## Cl₆CrTi, two-dimensional structure
DFT-HSE06 results
remark: doubtful: the cell and its end members may not have kept one structure
energy of mixing from CrCl3 and TiCl3 as such sheets: 1.476 meV/atom